Computed values

## gaseous TiCl3(SMe), name: trichloro(methanethiolato)titanium
r2SCAN-D4//ωB97X-D3(BJ) results
remark: not checked against measurements
vertical ionization energy: 9.53 eV
adiabatic ionization energy: 9.12 eV
vertical electron affinity: 1.77 eV
adiabatic electron affinity: 2.26 eV
anion vertical detachment energy: 2.51 eV

## aqueous-phase conversion of H₃PO₄ and Zr(OH)₃(OZr(OH)₃) to Zr(OH)₃(OP(O)(OH)₂) and Zr(OH)₄, un-ionized molecules at 1 M in pure water, without explicit solvation
ωB97M-V/SMD//B3LYP-D4 results
remark: checked against only a few measurements
Gibbs energy of reaction at 25 °C: -19.7 kJ/mol
electronic energy of reaction: -13.8 kJ/mol

## non-crystalline InGaZnO₄ formed by cooling at 270 kelvin per picosecond, O atom (bonded to 2 In and 1 Ga; to 3 In and 1 Ga without the defect; 2.78 Å from the defect) at interstitial H (charge +1; as a hydroxyl; nearest metals Ga at 2.4 Å, Ga at 2.6 Å, In at 2.7 Å, In at 2.8 Å and Ga at 2.9 Å)
LAK on r2SCAN geometries results
remark: such values missed their lab check; a learned potential made the glass
quadrupole coupling C_Q of ¹⁷O: 2.82 MHz

## wurtzite AlN [P6₃mc, No. 186], carbon at the aluminum position (C_{Al}), net charge +1 e
PBEsol results
on-site force constant of C (softest direction): 22.0 eV/Å²
on-site force constant of C (intermediate direction): 22.0 eV/Å²
on-site force constant of C (stiffest direction): 23.8 eV/Å²

## conversion of H₃PO₄ and SiF(OH)(OSiH₃)₂ to SiF(OH)(OSiH₃)(OP(O)(OH)₂) and SiH₃(OH) in aqueous medium, un-ionized molecules at 1 M in pure water, without explicit solvation
PBE0-D3(BJ)/SMD//B3LYP-D4 results
remark: checked against only a few measurements
Gibbs energy of reaction at 25 °C: 15.1 kJ/mol

## a-In–Ga–Zn–O with cation ratio In:Ga:Zn = 2:1:1, O atom (bonded to 3 In and 1 Zn; 2.94 Å from the defect) at an O vacancy holding one H (charge -1; as H on metal; the missing O was bonded to 1 In, 1 Ga and 2 Zn; nearest metals In at 1.8 Å, Zn at 2.0 Å, Zn at 2.3 Å, Ga at 2.7 Å and Ga at 3.5 Å)
r2SCAN results
remark: such values missed their lab check; a learned potential made the glass; it may ionize in a larger cell; metals trap two of the electrons, and in HSE06 such forms are almost never as stable as charge +1
quadrupole coupling C_Q of ¹⁷O: -2.22 MHz
field-gradient asymmetry η: 0.46

## wz-GaN with a cation-site Sc concentration of 4.17%, zero stress, one Ga₄₆Sc₂N₄₈ SQS supercell, coherent switching path through the planar layered-hexagonal structure
r2SCAN+rVV10 results
spontaneous polarization (half the charge switched along c): 132.4 μC/cm²
mean travel of the anions relative to the cations: 1.271 Å
effective charge of an anion over its travel: -2.97 e

## Si-N bond breaking by OH⁻(aq) in SiCN modeled as a Si(OH)₃-NHCH₃ cluster, extra explicit waters: 3, etchant: 1 M, mechanism: associative
PBE0-D3(BJ)/SMD//B3LYP-D4 results
remark: this method missed its lab check
Gibbs energy of the fourth transition state relative to the separated reactants (Si-N breaks, 25 °C): -4.9 kJ/mol
Gibbs energy of the product complex relative to the separated reactants (25 °C): -58.3 kJ/mol

## H-saturated Si(100)-2×1 (two H per dimer, one on each Si), band of the antisymmetric Ru-C stretch of CH bonded to two C and Ru (mixed with the skeletal bend at CH bonded to two C and Ru; one mode per cell) at the reacting site after the step Si-H* + RuCp2 → Si-Ru(C5H5)* + CpH, 1.2 nm² supercell
rev-vdW-DF2 results
remark: the product may have lower forms
mean length of the stretching bonds: 2.205 Å

## CHCHCHCHCCCHCH(ads) on IrSi(011) (b < a < c setting) with outermost Si layer
RPBE//rev-vdW-DF2 results
remark: the same calculation in rev-vdW-DF2 missed its lab check
formation energy (against CH4(g) and H2(g)): 11.75 eV

## freestanding HfO₂ membrane with (111) faces and 5 cation layers, derived from the polar oIII polymorph (Pca2_1), polar along c, 1 N_O (positive face) and 1 F_O (negative face) per 45 Å² surface cell
r2SCAN+rVV10 results
remark: not checked against measurements
surface energy (mean of both faces, relative to the crystal and free HF and NH3 and H2O at 0 K): 1.79 J/m²
energy relative to the bulk monoclinic (P21/c) phase and free HF and NH3 and H2O at 0 K: 545.7 meV per cation
energy of the crystal that it was cut from relative to the bulk monoclinic (P21/c) phase: 44.8 meV per cation
energy change from the bare film (per pair of charges put on the faces, taking up HF and NH3 and giving off H2O, negative if favorable): 0.133 eV
vacuum level at the polarization's positive face minus that at its negative face: -0.38 eV
change in ionisation energy from the bare film (from the bulk band edge, mean of both faces): -0.32 eV

## Si on the Mo site at the (114)[11̄0] symmetric tilt grain boundary in C11b MoSi₂, antisite areal density 1/0.81 nm⁻²
r2SCAN results
remark: not checked against measurements; the host has moments that may be an artifact; the fracture surfaces are metastable
Rice-Wang change in the work of separation per antisite atom (negative if embrittling) (antisite atom at its most stable site on either fracture surface): -3.55 eV
change in the work of separation per area (antisite atom at its most stable site on either fracture surface): -0.70 J/m²
free-surface segregation energy from a substitutional site in bulk MoSi2 (negative if bound) (antisite atom at its most stable site on either fracture surface): -6.33 eV